Simulation summary

crystal & space group & method & calculated bandgap energy [eV] \\
\hline
NaCoZrSe3 & P21/m, #11 & HSE06 & 0.89 \\